r2SCAN meta-GGA gives the (010) surface of Nb2VC2 (C2/m) (ending in Nb2VC2 over Nb2VC2) a surface energy of 2.13 J/m2. r2SCAN meta-GGA predicts that the MoSSb2(401) surface (C2/m) (top layer SbS, then Mo) has a surface energy of 0.42 J/m2.